Computed values

- tetragonal P42/nmc Hf0.5Zr0.5O2 with Sr and W substituting 6.25% and 6.25% of the cations, respectively, stress-free, Hf14Zr14Sr2W2O64 SQS supercell, one configuration: r2SCAN+rVV10 (remark: the tetragonal cell is distorted, and is tetragonal only on average) volume per cation site 34.19 Å³
- polar orthorhombic ZrO2 (space group Pca2_1) with 6.25% of the cations replaced by Y and 3.12% by W, unstressed, one Zr29Y2WO64 SQS, uniform polarization inversion, SA-type oxygen displacement across the cation planes, Pbcm structure on the path: r2SCAN+rVV10 volume per cation site (at the transition state) 33.28 Å³, theoretical band gap (at the transition state) 2.95 eV
- zincblende ZnS with 50% Mg cation substitution, stress-free, Zn24Mg24S48 SQS supercell, one configuration: r2SCAN+rVV10 volume per cation site 41.77 Å³
- HfO2 in the orthorhombic Pbcn structure with 12.5% Sc and 6.25% Mo substitution on the cation sublattice, stress-free, Hf26Sc4Mo2O64 SQS supercell, one configuration: r2SCAN+rVV10 volume per cation site 36.18 Å³
- layered hexagonal (held flat) ZnO with Y on 12.5% of the cation sites and compensating vacancies on 6.25% of the cation sites, stress-free, one quasi-random Zn39Y6O48 cell: r2SCAN+rVV10 volume per cation site 22.97 Å³, c/a ratio 1.290
- tetragonal P42/nmc HfO2 with Sc and P substituting 6.25% and 6.25% of the cations, respectively, stress-free, Hf28Sc2P2O64 SQS supercell, one configuration: r2SCAN+rVV10 (remark: the tetragonal cell is distorted, and is tetragonal only on average) volume per cation site 32.99 Å³
- Ga/Gd co-substituted wurtzite AlN with cation-site fractions of 12.5% Ga and 12.5% Gd, cell relaxed to zero stress, single Al36Ga6Gd6N48 SQS, lowest-energy polarization inversion path found with no imposed uniformity, 48 f.u.: r2SCAN+rVV10 (remark: 4f levels left out) volume per cation site (at the transition state) 23.23 Å³, c/a ratio (at the transition state) 1.623, theoretical band gap (at the transition state) 3.16 eV
- polar o-phase of ZrO2 (Pca2₁), (011) thin film, +3% epitaxial strain, lowest unconstrained path found for ferroelectric switching of 32 f.u.: r2SCAN+rVV10 volume per cation site (at the transition state) 34.91 Å³, theoretical band gap (at the transition state) 4.29 eV
- Pr-substituted polar orthorhombic Hf0.5Zr0.5O2 with Pr on 6.25% of cation sites and 1.56% of the O sites vacant to compensate it, cell relaxed to zero stress, single Hf15Zr15Pr2O63 SQS, lowest-energy polarization inversion path found with no imposed uniformity, 32 f.u.: r2SCAN+rVV10 (remark: 4f levels left out) volume per cation site (at the transition state) 33.70 Å³, theoretical band gap (at the transition state) 4.06 eV
- Ca/Ti co-substituted AlN in the layered hexagonal phase, kept flat, with cation-site fractions of 8.33% and 8.33%, respectively, epitaxially strained to the (0001) plane of the wurtzite phase at +2% biaxial strain, single Al40Ca4Ti4N48 SQS: r2SCAN+rVV10 volume per cation site 19.93 Å³, c/a ratio 1.349, mean in-plane stress (positive if tensile) -17.3 GPa
- Mg-substituted polar orthorhombic Hf0.5Zr0.5O2 with Mg on 3.12% of cation sites and 1.56% of the O sites vacant to compensate it, on a (001) polar-phase template at +3% epitaxial strain, in its own energetically favored orientation, one Zr16Hf15MgO63 quasirandom configuration: r2SCAN+rVV10 volume per cation site 34.69 Å³, mean in-plane stress (positive if tensile) 8.5 GPa
- antipolar orthorhombic (Pbca) HfO2 with Y on 12.5% of the cation sites and compensating vacancies on 3.12% of the O sites, with the dopants clustered on neighbouring sites, Hf28Y4O62 cell at its equilibrium lattice parameters: r2SCAN+rVV10 volume per cation site 33.68 Å³